Computed values

At the GFN1-xTB (tight binding) level, B2NP (space group Amm2) shows a theoretical smallest direct gap of 1.355 eV.